Simulation summary

[HISS] CaNb₂Ir₂ [I4/mmm], point defect Ca_Ir×, periodic cell with 25 atoms: DOS within ~0.4 eV of E_F = 0.525 states/eV per atom
[mBEEF] WPd12Sn3 [P4/mmm], neutral W-on-Sn antisite (site 2 of 2), 32-atom cell: DOS within ~0.4 eV of E_F = 0.677 states/eV per atom
[HSE06] Ba₂Au₄Zn₃Ga [P4̄m2], point defect Va_Au× (site 1 of 3), periodic cell with 30 atoms: DOS within ~0.4 eV of E_F = 0.418 states/eV per atom
[HSE06] W₄Mo₄Si₁₂GeC₁₉ [R3m]: DOS within ~0.4 eV of E_F = 0.285 states/eV per atom
[r²SCAN+SOC] YZr₂Zn₉ [C2/m], point defect Nb_Zr, on 1 of 6 sublattice sites: DOS within ~0.4 eV of E_F = 0.605 states/eV per atom
[PBEsol] In₄Sn₅ [I4/mmm] (remark: doubtful): DOS within ~0.4 eV of E_F = 0.458 states/eV per atom
[LDA] Mn [Cmcm]: DOS within ~0.4 eV of E_F = 1.323 states/eV per atom
[r²SCAN] La₃Y₅S₈ [R3̄m], point defect Te_S (next to 2 La and 4 Y), on 1 of 16 sublattice sites: DOS within ~0.4 eV of E_F = 0.463 states/eV per atom
[AM05] Mn₂FeGaN [P4/mmm], vanadium replacing Mn, on 1 of 12 sublattice sites: DOS within ~0.4 eV of E_F = 0.912 states/eV per atom, spin polarization near E_F = -14.34 %, net spin magnetisation per cell = 14.21 μ_B, maximum local spin moment = 1.318 μ_B
[HSE06] Zr3NbAl12 [P4mm], neutral Zr vacancy (site 1 of 3), 64-atom cell: DOS within ~0.4 eV of E_F = 0.228 states/eV per atom
[HISS] Sn₃Ge₄ [P1], point defect As_Sn (site 2 of 6), on 1 of 12 sublattice sites: DOS within ~0.4 eV of E_F = 0.143 states/eV per atom
[r²SCAN+SOC] CoNb₃S₆ [P6₃22], point defect Sn_Nb (site 1 of 2), on 1 of 12 sublattice sites (remark: doubtful: a missing or small moment may come from starting with too little spin, or none): DOS within ~0.4 eV of E_F = 0.463 states/eV per atom